Calculated properties

V3Al4 (Immm) by r2SCAN => enthalpy of formation -0.16 eV per atom
CuZn2AlS4 (I-42m) by r2SCAN => enthalpy of formation -0.99 eV per atom
Ti4TaIr3 (I4/mmm) by LDA (remark: doubtful: it includes the strain energy of another functional's geometry) => enthalpy of formation -0.74 eV per atom
Au2Ag2In3Sn5 (Fmm2) by PBEsol => enthalpy of formation -0.11 eV per atom
Pb3Zn2Se5 (C2/m) by r2SCAN => enthalpy of formation -0.59 eV per atom
InGa4PAs4 (R3m) by WC => enthalpy of formation -0.29 eV per atom
BaMgS2O8 (P-3m1) by PBEsol+D3(BJ) (remark: doubtful: it includes the strain energy of another functional's geometry) => enthalpy of formation -2.24 eV per atom
ZrNiSi (P4/nmm) by MACE-MPA-0 (machine-learned potential) => enthalpy of formation -0.92 eV per atom
Zr4GaSi (I422) by LDA (remark: doubtful: it includes the strain energy of another functional's geometry) => enthalpy of formation -0.67 eV per atom
NaK2I3 (P-3m1) by optB88-vdW => enthalpy of formation -1.75 eV per atom
NiAu2Zn3 (P4/mmm) by PBEsol => enthalpy of formation -0.23 eV per atom
TlInPd2F6 (Fm-3m) by SevenNet-0 (machine-learned potential) => enthalpy of formation -1.35 eV per atom